Computed values

PBEsol on r2SCAN geometries run on hexagonal Pd2Si (P-62m), Ir impurity, rich limits set by the pure elements or spontaneous vacancies, ignoring other compounds (remark: the same calculation in r2SCAN missed its lab check) finished: activation energy for Pd-vacancy-mediated diffusion at equilibrium under Pd-rich conditions, referenced to the most stable site = 3.07 eV, activation energy for Pd-vacancy-mediated diffusion at equilibrium under Si-rich conditions, referenced to the most stable site = 1.93 eV